SrCaNI in P6̄m2 was studied in DFT (r2SCAN), where its formation energy from the elements equals -1.41 eV per atom. Within PET-MAD-S 1.6 (machine-learned potential), MgCd₂Zn₃Se₆ in P3m1 is found to have a VRH shear modulus G of 20.60 GPa, an isotropic Young's modulus in the Voigt–Reuss–Hill (VRH) scheme of 54.70 GPa, a second-order elastic constant C11 of 79.74 GPa, a second-order elastic constant C12 of 38.92 GPa, a second-order elastic constant C13 of 34.91 GPa and a second-order elastic constant C33 of 99.86 GPa.